First-principles data

r²SCAN with the coupling to phonons predicts that ScHf3 (Cmcm) has a Sommerfeld coefficient γ in r2SCAN of 7.66 mJ/(mol K²).
r²SCAN with the coupling to phonons predicts that LaRhPdGe2 (P4/nmm) has a Sommerfeld coefficient γ in r2SCAN of 6.62 mJ/(mol K²).
r²SCAN with the coupling to phonons gives Sc3O2N (Immm) a Sommerfeld coefficient γ in r2SCAN of 6.04 mJ/(mol K²).
r²SCAN with the coupling to phonons gives Mg3Pt5 (Cmmm) a Sommerfeld coefficient γ in r2SCAN of 11.80 mJ/(mol K²).
r²SCAN with the coupling to phonons predicts that Sc12Ni5In (Immm) has a Sommerfeld coefficient γ in r2SCAN of 64.65 mJ/(mol K²).
r²SCAN with the coupling to phonons gives ZrRhCu (Cmcm) a Sommerfeld coefficient γ in r2SCAN of 6.47 mJ/(mol K²).
r²SCAN with the coupling to phonons predicts that Nd3Lu (Pm-3m) has a Sommerfeld coefficient γ in r2SCAN of 21.34 mJ/(mol K²).
r²SCAN with the coupling to phonons predicts that MgZr5N6 (C2/m) has a Sommerfeld coefficient γ in r2SCAN of 11.96 mJ/(mol K²).